Computed values

1. SiH4 adsorbed on Ge(100)-(2×1), with one Cl on each dimer atom, coverage 0.78 per nm², intact: rev-vdW-DF2//r²SCAN+rVV10 (remark: not checked against measurements) adsorption energy (negative if bound) -0.12 eV